First-principles data

LiMgHfH5 (P3m1) by DFT (PBEsol) → square-wire resistivity ρ (w = 8 nm, T = 300 K) 26.3 μΩ-cm
Li2AuAl (F-43m) by DFT (PBEsol) → square-wire resistivity ρ (w = 8 nm, T = 300 K) 17.5 μΩ-cm
NaSrHg2Sn2 (P-6m2) by DFT (PBEsol) → square-wire resistivity ρ (w = 8 nm, T = 300 K) 47.3 μΩ-cm
BaAg2GaAs (I4mm) by DFT (PBEsol) → square-wire resistivity ρ (w = 8 nm, T = 300 K) 38.3 μΩ-cm
PbNbS2 (P63/mmc) by DFT (PBEsol) → square-wire resistivity ρ (w = 8 nm, T = 300 K) 22.5 μΩ-cm
YAl2Ge2 (P-3m1) by DFT (PBEsol) → square-wire resistivity ρ (w = 8 nm, T = 300 K) 21.2 μΩ-cm
TcRh3 (P63/mmc) by DFT (PBEsol) → square-wire resistivity ρ (w = 8 nm, T = 300 K) 12.4 μΩ-cm
LiMgCuBe3 (R3m) by DFT (PBEsol) → square-wire resistivity ρ (w = 8 nm, T = 300 K) 20.6 μΩ-cm